Simulation summary

compound & space group & system & functional & calculated min. direct gap [eV] & lab value \\
\hline
chalcopyrite CuGaSe$_2$ & - & pressure: 1 GPa & r2SCAN0 & 2.292 & CuGaSe2 (chalcopyrite, I-42d) at ambient pressure: band gap = 1.68 eV \\
Sn$_4$S$_2$SeTe & P4mm & - & hybrid DFT (HSE06) & 0.345 & - \\
Ba$_2$MgTe$_2$Cl$_2$ & I4/mmm & - & DD-RSH-CAM & 3.239 & - \\
Cu$_2$CrS$_4$ & P-42m & -1% equibiaxial strain in (001) & SCAN0 & 2.122 & - \\
B$_4$PAs$_2$Sb & R3m & (11-20) biaxial strain, ε$_∥$ = +1%, ε$_⊥$ = 0 & HLE17 & 1.807 & - \\
Zn$_2$Al$_2$S$_2$Se$_3$ & P-3m1 & - & rVV10 & 0.746 & - \\
NaAlSe$_2$ & C2/c & +1.6% equibiaxial strain in (001) & GLLB-SC & 5.061 & - \\
Na$_2$SnTeO$_6$ & R3 & -2% [0001] uniaxial strain & DFT (LDA) & 2.705 & - \\
CaCdNH & P6$_3$mc & - & PBEsol+D3(BJ)-ATM & 1.377 & - \\
LaScTa2O8 & C2 & (100) in-plane biaxial strain of -3% & hybrid DFT (HSE06) & 5.402 & - \\
Sc2In2AlN5 & R-3m & at 3 GPa & DFT-PBEsol & 1.899 & - \\
InGa$_2$AlAs$_4$ & R3m & cell parameters taken from InGa$_2$AlP$_4$ & HISS & 2.034 & - \\